Computed values

cubic spinel zinc gallate by DFT-PBE => computed widest gap near the Fermi level 2.347 eV, computed gap between filled and empty levels 2.347 eV
trigonal Cs3P2Cl9 (P-3m1) by DFT (LDA) => computed widest gap near the Fermi level 1.748 eV, computed gap between filled and empty levels 1.748 eV
monoclinic GeSi3O8 (P2/m), neutral Ge on the Si site (site 2 of 2), cell size N_atoms = 72 by DFT-PBE => computed widest gap near the Fermi level 3.501 eV, computed gap between filled and empty levels 3.501 eV
rhombohedral YGaO3 (R32) by hybrid DFT (HSE06) => computed widest gap near the Fermi level 4.956 eV, computed gap between filled and empty levels 4.956 eV